First-principles data

polarite (BiPd) was studied in r²SCAN, where its mean Bader basin volume (Pd) equals 18.9 Å³ and its mean Bader basin volume (Bi) equals 24.0 Å³. Pu₂PaTl₃Te₆ (space group C2/m, monoclinic) was studied in r2SCAN+rVV10, where its mean Bader basin volume (Tl) equals 32.5 Å³, its mean Bader basin volume (Pa) equals 23.8 Å³, its mean Bader basin volume (Pu) equals 24.2 Å³ and its mean Bader basin volume (Te) equals 43.0 Å³. Al₂PtZr (space group Pnma, orthorhombic) was studied in r²SCAN, where its mean Bader basin volume (Zr) equals 15.2 Å³, its mean Bader basin volume (Pt) equals 29.5 Å³ and its mean Bader basin volume (Al) equals 11.4 Å³. Rb₃GePSe₇ (space group P-1, triclinic) was studied in r2SCAN+rVV10, where its mean Bader basin volume (Rb) equals 28.9 Å³, its mean Bader basin volume (Ge) equals 15.9 Å³, its mean Bader basin volume (P) equals 15.1 Å³ and its mean Bader basin volume (Se) equals 37.2 Å³. AlNi₁₂Zr₃ (space group P4/mmm, tetragonal) was studied in r²SCAN, where its mean Bader basin volume (Zr) equals 11.9 Å³, its mean Bader basin volume (Ni) equals 13.0 Å³ and its mean Bader basin volume (Al) equals 5.5 Å³. Within r2SCAN+rVV10, Tl2AgUS4 (space group P2/m) is found to have a mean Bader basin volume (Tl) of 28.0 Å³, a mean Bader basin volume (Ag) of 18.5 Å³, a mean Bader basin volume (U) of 18.6 Å³ and a mean Bader basin volume (S) of 25.3 Å³. Cr4Zr3NbF24 (space group Pm) was studied in r2SCAN+U, where its mean Bader basin volume (Cr) equals 10.5 Å³, its mean Bader basin volume (Zr) equals 9.9 Å³, its mean Bader basin volume (Nb) equals 10.7 Å³ and its mean Bader basin volume (F) equals 16.7 Å³. Within r²SCAN, Bi₂MgSc₆ (space group P-62m, hexagonal) is found to have a mean Bader basin volume (Sc) of 17.4 Å³, a mean Bader basin volume (Mg) of 33.4 Å³ and a mean Bader basin volume (Bi) of 41.5 Å³.